First-principles data

an optimally tuned hybrid with spin-orbit coupling predicts that TlSbSeS (space group P-1) has a computed band gap of 1.24 eV.
GW (G₀W₀@r2SCAN) predicts that antiperovskite Mg3AsN (space group Pm-3m) (start: r²SCAN) has a computed band gap of 2.68 eV.
HSE06+D3 gives β-SnS (space group Cmcm) a computed band gap of 0.32 eV. In experiments on SnS (orthorhombic, Pnma), the band gap is 1.08 eV.
HSE06 hybrid DFT predicts that Zr3WN6 (space group Iba2) has a computed band gap of 2.38 eV.